Computed values

Within r²SCAN, Ti_In at the In core of the 90° Shockley partial dislocation in indium phosphide [F-43m] (Burgers vector 1/6⟨112⟩, line along ⟨110⟩, glide plane (111), core structure: glide set, with the double-period reconstruction, one defect per 16.7 Å of line) is found to have a nearest-neighbour distance of Ti in the bulk, charge state 0 of 2.46 angstrom, a net charge on the titanium atom from Löwdin population analysis, for the bulk defect with total charge 0 of 0.94 e, a local magnetic moment of Ti in the bulk host, charge state 0 (Hirshfeld partitioning) of 0.85 μ_B and a ΔV_rel (bulk, q = 0) of -6.0 Å³.